DFT results

Task: estimate the DFT (r2SCAN) result for MgAg5Ga6 (C2/m).
Answer: separation of the closest pair of atoms 2.766 angstrom

Q: What does DFT (r2SCAN) give for PdNiSn4 (P21/c)?
A: The separation of the closest pair of atoms is 2.554 angstrom.

Q: What does DFT (r2SCAN) give for MgZn₂ (No. 15)?
A: The separation of the closest pair of atoms is 2.691 angstrom.

Q: What does DFT (PBEsol) give for CoPt₂Ni₄ (No. 12)?
A: The separation of the closest pair of atoms is 2.438 angstrom.

Q: What does DFT (r2SCAN) give for AuO (No. 15)?
A: The separation of the closest pair of atoms is 2.018 angstrom.

Task: estimate the DFT (r2SCAN) result for Pd₂Au₃CuSn₆ (No. 12).
Answer: separation of the closest pair of atoms 2.721 angstrom

Task: estimate the DFT (r2SCAN) result for Pt₇Ag₅ (No. 10).
Answer: separation of the closest pair of atoms 2.730 angstrom

Task: estimate the DFT (PBEsol) result for RbSmC₂O₆ (No. 15).
Answer: separation of the closest pair of atoms 1.273 angstrom

Q: What does DFT (r2SCAN) give for ScInAl₂N₄ (No. 12)?
A: The separation of the closest pair of atoms is 2.063 angstrom.

Q: What does hybrid DFT (HSE06) give for CdZn₃Se₂Te₂ (No. 8)?
A: The separation of the closest pair of atoms is 2.472 angstrom.

Q: What does DFT (PBEsol) give for Li2NiO3 (C2/m)?
A: The separation of the closest pair of atoms is 1.867 angstrom.

Task: estimate the DFT (r2SCAN) result for SrAg₃Ga₂ (No. 12).
Answer: separation of the closest pair of atoms 2.466 angstrom

Task: estimate the hybrid DFT (HSE06) result for Mg2C3 (C2/m).
Answer: separation of the closest pair of atoms 1.318 angstrom

Q: What does DFT (r2SCAN) give for K₂BF₆ (No. 8)?
A: The separation of the closest pair of atoms is 1.390 angstrom.

Q: What does DFT (r2SCAN) give for Ta3MoAs3P (Cm)?
A: The separation of the closest pair of atoms is 2.515 angstrom.

Task: estimate the DFT (r2SCAN) result for In₄AlP₄Sb (No. 8).
Answer: separation of the closest pair of atoms 2.361 angstrom

Q: What does DFT (r2SCAN) give for Zr₂TiC₂ (No. 12)?
A: The separation of the closest pair of atoms is 2.098 angstrom.

Task: estimate the DFT (r2SCAN) result for Ca₃Al₂Ge₄ (No. 12).
Answer: separation of the closest pair of atoms 2.496 angstrom

Task: estimate the DFT (r2SCAN) result for NiCu5 (C2/m).
Answer: separation of the closest pair of atoms 2.494 angstrom

Q: What does DFT (r2SCAN) give for Nb₂WMo₆ (No. 12)?
A: The separation of the closest pair of atoms is 2.736 angstrom.

Task: estimate the DFT (r2SCAN) result for Sn2SiGe2 (C2/m).
Answer: separation of the closest pair of atoms 2.599 angstrom

Q: What does DFT (r2SCAN) give for IrPtGe₂ (No. 11)?
A: The separation of the closest pair of atoms is 2.443 angstrom.

Q: What does DFT (r2SCAN) give for ScAg₈Zn₂ (No. 12)?
A: The separation of the closest pair of atoms is 2.720 angstrom.

Q: What does DFT (PBEsol) give for ordered Sn₀.₅Ge₀.₅Te (No. 8)?
A: The separation of the closest pair of atoms is 2.843 angstrom.

Q: What does DFT (r2SCAN) give for ordered Sc₀.₅Ga₀.₅N (No. 12)?
A: The separation of the closest pair of atoms is 2.107 angstrom.

Task: estimate the DFT (PBEsol) result for Al6PAs5 (Cm).
Answer: separation of the closest pair of atoms 2.387 angstrom

Task: estimate the hybrid DFT (HSE06) result for Ga₃P₂As (No. 9).
Answer: separation of the closest pair of atoms 2.364 angstrom

Task: estimate the DFT (r2SCAN) result for Sr₄IrPd (No. 15).
Answer: separation of the closest pair of atoms 3.001 angstrom

Task: estimate the DFT (r2SCAN) result for Si₃CSn₂ (No. 8).
Answer: separation of the closest pair of atoms 1.889 angstrom

Task: estimate the DFT (r2SCAN) result for NiZn13 (C2/m).
Answer: separation of the closest pair of atoms 2.498 angstrom

Q: What does DFT (r2SCAN) give for Ga₃AlAs₂Sb₂ (No. 8)?
A: The separation of the closest pair of atoms is 2.455 angstrom.

Q: What does DFT (r2SCAN) give for TlCu3S2 (C2/m)?
A: The separation of the closest pair of atoms is 2.221 angstrom.